Calculated properties

Calculations on one impact of a neutral 8 eV He atom on pristine tungsten (100) surface (incident along the normal, on a line that passes 0.35 Å from W 1.5 Å below the top and 1.87 Å from W 3.1 Å below the top, slab at 0 K) with r²SCAN molecular dynamics (remark: one trajectory, not a mean) yield a d_max(He) below the top atom of the target (negative above it) of 0.28 Å, a projectile–W d_min over the whole run of 1.35 Å and a max. recoil energy (target W atoms) of 0.39 eV.